DFT results

optB88-vdW//rev-vdW-DF2 predicts that the loss of one H atom from adsorbed CHCHCH(O)CHCCC to the Ru(10-11) surface, leaving CCHCH(O)CHCCC* and H* (remark: the same calculation in rev-vdW-DF2 missed its lab check) has an activation barrier relative to the adsorbed reactant of 0.22 eV.